Calculated properties

GFN1-xTB (tight binding) gives ordered Si0.875Ge0.125 (space group R3) a mixing energy relative to Ge and Si in the R-3 structure of -47.34 meV per atom.